Simulation summary

Formula	Case	Functional	Remark	Stable charge with the Fermi level at the VBM of 4H-SiC [e]	Stable charge with the Fermi level at the CBM of 4H-SiC [e]
a Si vacancy near the interface of SiO2 on 4H-SiC(1-100)	1.0 Å into the 4H-SiC from interface 1, at a site bonded to 3 C + 1 O	HISS	one site in one model; shallow levels aren't counted; the defect moves or rebonds away from this site; includes a wider rearrangement of the stack	3	-1